First-principles data

r²SCAN+rVV10//rev-vdW-DF2 gives CH3CH2OH(ads) → CH3CH2O(ads) + H(ads) on Ru(0001) at a CH2CHCH2 precoverage of 2.9 nm⁻² (1.02 nm² cell) (remark: the same calculation in rev-vdW-DF2 missed its lab check on clean surfaces' barriers; any barrier to entering the layer is left out) an E_TS relative to the gas-phase reactant of -0.23 eV.

optB88-vdW//rev-vdW-DF2 gives the HCOOH* → HCOO* + H* step on rhodium(111) carrying 2.5 preadsorbed N,N'-dimethylacetamidinate (Me-amd) ligands per nm² (1.57 nm² cell, Me-amd: N,N'-dimethylacetamidinate) (remark: the same calculation in rev-vdW-DF2 missed its lab check on clean surfaces' barriers; any barrier to entering the layer is left out) an E_TS relative to the gas-phase reactant of -0.55 eV.

r²SCAN+rVV10//rev-vdW-DF2 predicts that N2H4(ads) → 2 NH2(ads) on Mo(110) with 6.2 preadsorbed I atoms per nm² (1.12 nm² cell) (remark: the same calculation in rev-vdW-DF2 missed its lab check on clean surfaces' barriers; any barrier to entering the layer is left out; only an estimate, as no saddle converged) has an E_TS relative to the gas-phase reactant of -0.38 eV.

r²SCAN+rVV10//rev-vdW-DF2 gives SiHF3* → SiHF2* + F* on Ir(100) (remark: the same calculation in rev-vdW-DF2 missed its lab check; the path may rise further; it probably has a faster way to split; only an estimate, as no saddle converged; a reactant or product has no intact minimum; further bonds break past the saddle) an E_TS relative to the gas-phase reactant of -0.12 eV.